## Ta2WCo9 (R3m), +1.5% uniaxial strain along [0001]
vdW-DF-cx results
mean atomic volume: 11.6 A^3/atom

## SnPtS2Se2 (Pm)
PBE+D3(BJ) results
mean atomic volume: 21.3 A^3/atom